DFT results

We ran r²SCAN+rVV10 on the reaction O-AlMe2* + H2O2 → O-AlMe(OMe)* + H2O (oxidant's insertion; following O-H* + AlMe3 → O-AlMe2* + CH4; the grafted Al is bonded to one O and one OH of the surface) on (101) face of α-cristobalite (SiO₂) bearing 4.9 single silanols (≡Si–OH) per square nanometre (1.63 nm² cell) (remark: not checked against measurements; a lower path may exist) and found that its activation barrier (from the adsorbed state) is 0.68 eV, its transition-state energy (relative to the separated reactants) is -0.22 eV, its reverse barrier (from an intermediate) is 4.90 eV and its overall barrier (largest rise from any state to a later one, desorption included) is 1.10 eV.

When the reaction SiH2Cl* + H* → SiH2* + HCl(g) (elimination from an adsorbed fragment; the group's Cl leaves with the other site's H, and its Si atom bonds to that site) at an atom of a step's edge and a top atom bonded to it (Si-SiH2Cl and C-H) on otherwise H-covered 4H-SiC(000-1) with bilayer steps (2.62 nm² cell) is calculated with r²SCAN+rVV10 (remark: not checked against measurements), the activation barrier is 2.85 eV, the reverse barrier (from the adsorbed products) is 0.15 eV and the overall barrier (largest rise from any state to a later one, desorption included) is 3.01 eV.

When the reaction O-Zr(C5H5)(NMe2)2* + H2O → O-Zr(C5H5)(NMe2)(OH)* + HNMe2 (co-reactant's ligand exchange; following O-H* + ZrCp(NMe2)3 → O-Zr(C5H5)(NMe2)2* + HNMe2; the grafted Zr is bonded to two O of the surface) on hydroxylated monoclinic HfO2(-111), with 2.3 terminal OH and 2.3 bridging OH per nm² (1.31 nm² cell) is calculated with r²SCAN+rVV10 (remark: this method missed its lab check on barriers; a higher saddle may lie on the way; the barrier may be largely the molecule's release from another site), the activation barrier (from the adsorbed state) is 2.09 eV, the transition-state energy (relative to the separated reactants) is 0.74 eV and the reverse barrier (from the adsorbed products) is 0.81 eV.

When the reaction GaCl(g) + H* → GaHCl* (insertion in a surface bond) at a surface In atom on H-precovered InN(0001) (H on three top atoms in four, 1.30 nm² cell) is calculated with RPBE//r²SCAN+rVV10 (remark: not checked against measurements), the activation barrier (from the adsorbed state) is 1.15 eV, the transition-state energy (relative to the separated reactants) is 0.20 eV and the reverse barrier is 1.13 eV.

We ran RPBE//r²SCAN+rVV10 on the etch step (*As)2(*AsCl)GaCl → the surface without it + GaCl(g) (GaCl leaving; once the site has reacted with 1 Cl2) on adsorbate-free GaAs(110) (1.35 nm² cell) (remark: not checked against measurements; a spin crossing wasn't calculated; a structure isn't fully relaxed; it's only for a move to another site; the saddle may be that of another motion) and found that its activation barrier is 2.00 eV and its reverse barrier (from the adsorbed products) is 1.09 eV.

When the reaction O-InMe2* + O3 → O-InMe(OOOMe)* (oxidant's insertion; following O-H* + InMe3 → O-InMe2* + CH4; the grafted In is bonded to one O and one OH of the surface) on bixbyite In₂O₃(111) with a bridging hydroxyl coverage of 3.4 OH/nm² (1.78 nm² cell) is calculated with RPBE//r²SCAN+rVV10 (remark: not checked against measurements; a barrierless path may exist; one determinant describes ozone poorly; the saddle may be that of another motion; the surface has already gained unpaired spins), the activation barrier (from the adsorbed state) is 0.03 eV.

We ran HSE06-D3(BJ)//r²SCAN+rVV10 on the reaction BCl2* + H* → BCl* + HCl(g) (elimination from an adsorbed fragment; the group's Cl leaves with the other site's H, and its B atom bonds to that site) at neighbouring atoms of two dimers in one row (Ge-BCl2 and Ge-H) on Ge(001)-(2×1):H surface, apart from the reacting sites (2.56 nm² cell) (remark: not checked against measurements; a higher saddle may lie on the way) and found that its activation barrier is 2.73 eV and its reverse barrier (from the adsorbed products) is 0.67 eV.

When the ligand transfer O* + NbF5 → O-NbF4* + F*, which hands F to a top Sn atom (originally bonded to 5 O) on bare rutile SnO2(110) (1.29 nm² cell) is calculated with HSE06-D3(BJ)//r²SCAN+rVV10 (remark: not checked against measurements; sensitive to the slab's thickness; the ligand ends on another atom; the saddle may be that of another motion), the activation barrier (from the adsorbed state) is 0.17 eV, the transition-state energy (relative to the separated reactants) is -2.18 eV, the reverse barrier is 0.72 eV and the overall barrier (largest rise from any state to a later one) is 0.17 eV.

When the etch step H2O2(g) → H2O (near the surface, with no covalent bond to it) + O (on the site's neighbour Si and a further Si), with the surface's Si-Si parted (the first reaction of H2O2 near the Si-Si back bond of (*Si)2(*SiH)SiH; biaxially strained by -2%) on H-terminated Si(100)-(2×1) (one H per dimer atom) (1.14 nm² cell) is calculated with RPBE//r²SCAN+rVV10 (remark: r2SCAN+rVV10 missed its lab check on barriers; another bond may react more easily), the activation barrier (from the adsorbed state) is 0.82 eV, the transition-state energy (relative to the separated reactants) is 0.98 eV and the overall barrier (largest rise from any state to a later one) is 0.98 eV.

We ran r²SCAN+rVV10 on the etch step CF3I(g) → CF3 (on 1 In) + I (on 1 P) (CF3I breaking its C-I bond) on adsorbate-free InP(110) (1.47 nm² cell) (remark: not checked against measurements) and found that its activation barrier (from the adsorbed state) is 0.94 eV, its transition-state energy (relative to the separated reactants) is 0.28 eV and its reverse barrier is 0.96 eV.

When the ligand transfer F* + HCOOH → HCOO* + HF, which hands HCOO to a top La atom (originally bonded to 9 F) on LaF₃ (0001) (1.33 nm² cell) is calculated with HSE06-D3(BJ)//r²SCAN+rVV10 (remark: r2SCAN+rVV10 missed its lab check on barriers; a lower path may exist; the saddle may be that of another motion), the activation barrier (from the adsorbed state) is 0.50 eV, the transition-state energy (relative to the separated reactants) is -0.45 eV, the reverse barrier (from the adsorbed products) is 0.44 eV and the overall barrier (largest rise from any state to a later one, desorption included) is 0.91 eV.

When the reaction I* + H* → HI(g) (recombinative desorption) at neighbouring atoms of two dimers in one row (Si-I and Ge-H) on otherwise clean Si(001)-(2×1) (2.36 nm² cell) is calculated with r²SCAN+rVV10 (remark: this method missed its lab check on barriers; a state with two lone dangling bonds may have a lower, spin-polarized form; no saddle was found), the activation barrier is 2.46 eV.

We ran ωB97M-V//r²SCAN+rVV10 on the ligand transfer F* + AlCl2(CH3) → Cl* + AlFCl(CH3), which hands Cl to a top Li atom (originally bonded to 5 F) on LiF(100) (1.18 nm² cell) (remark: r2SCAN+rVV10 missed its lab check on barriers; a higher saddle may lie on the way; a lower path may exist) and found that its activation barrier (from the adsorbed state) is 0.94 eV, its transition-state energy (relative to the separated reactants) is -0.67 eV, its reverse barrier (from the adsorbed products) is 0.92 eV and its overall barrier (largest rise from any state to a later one, desorption included) is 1.62 eV.

We ran HSE06-D3(BJ)//r²SCAN+rVV10 on the etch step (*N)SiF3 + H2O(g) → *NH + SiF3(OH)(g) (H2O breaking the last Si-N back bond; once the site has reacted with 2 HF; the site also has a dative bond to *NH2) on (101̄0) surface of β-Si₃N₄ terminated by NH₂ (4.5 nm⁻²) and NH (4.5 nm⁻²) (1.32 nm² cell) (remark: r2SCAN+rVV10 missed its lab check on barriers; a higher saddle may lie on the way) and found that its activation barrier (from the adsorbed state) is 0.90 eV and its transition-state energy (relative to the separated reactants) is 0.28 eV.

We ran r²SCAN+rVV10 on the etch step *GaCl2 + HCl(g) → *GaCl2-Cl + H (on 1 N), where Cl is shared with Ga and Ga (HCl splitting its H-Cl bond) on GaN(0001) with 3 Cl per 4 outermost Ga atoms (1.05 nm² cell) (remark: not checked against measurements; a higher saddle may lie on the way; a lower path may exist; the polar slab has an unscreened field; the saddle covers only a later part of the step) and found that its activation barrier (from the adsorbed state) is 2.02 eV, its transition-state energy (relative to the separated reactants) is 1.82 eV and its overall barrier (largest rise from any state to a later one) is 2.02 eV.

We ran rev-vdW-DF2 on r²SCAN+rVV10 geometries on the reaction Ca-O + H2 → Ca-H + H-O of one molecule with one Ca-O bond in amorphous CaMgSi2O6 (at one 2.47 Å bond picked as typical, with the attacked Ca bonded to 5 O, and the leaving O to 1 Si, 2 Mg and 1 Ca at angles of 92°, 97° and 117° to the bond) (remark: barely checked against measurements; a learned potential made the glass; other bonds change too; probably about 0.2 eV too low, to judge by coupled cluster on molecules; the search is unsure in glasses with a metal) and found that its activation barrier (from the molecule's lowest state beside the bond) is 2.61 eV.